Simulation summary

1. α-cristobalite SiO2(101) slab with single (Q3) silanols at a coverage of 4.9 nm⁻², C atom (in C9H17N2O3Ti; bonded to H and 2 C; C-C 1.34 to 1.49 Å) of the adsorbed product of the step O-Ti(C5H5)(NMe2)2* + O3 → O-Ti(NMe2)2(C5H5O3)* (earlier: TiCp(NMe2)3 binds at O-H and loses NMe2 as HNMe2), coverage 0.61 per nm²: r2SCAN ΔSCF on r2SCAN+rVV10 geometries (remark: not checked against measurements; the product may have lower forms) core-level C 1s binding-energy shift (relative to C bonded to H, 2 C and Ti in gaseous TiCp(NMe2)3) -0.07 eV, initial-state part of the C 1s shift (relative to C bonded to H, 2 C and Ti in gaseous TiCp(NMe2)3) 0.48 eV, final-state (screening) part of the C 1s shift (relative to C bonded to H, 2 C and Ti in gaseous TiCp(NMe2)3) -0.55 eV
2. amorphous HfO2 with 6.7 OH per nm², C atom (in C9H17N2Zr; bonded to 3 H and N; C-N 1.46 Å; one of 3 alike) of the adsorbed product of the step O-H* + ZrCp(NMe2)3 → O-Zr(C5H5)(NMe2)2* + HNMe2, coverage 0.84 per nm²: HSE06 ΔSCF on r2SCAN+rVV10 geometries (remark: not checked against measurements; one small patch, and a learned potential made the glass; the product may have lower forms) C 1s BE shift vs. C bonded to 3 H and N in ZrCp(NMe2)3(g) -1.10 eV
3. β-Si3N4 (0001) facet functionalized with NH2 at 6.0/nm² and NH at 6.0/nm², C atom (in a molecule with no bond to the surface; bonded to 2 H, O and C) of intact adsorbed BuOH, coverage 0.67 per nm²: HSE06 ΔSCF on r2SCAN+rVV10 geometries (remark: not checked against measurements) core-level C 1s binding-energy shift (relative to C bonded to 2 H, O and C in gaseous BuOH) -1.61 eV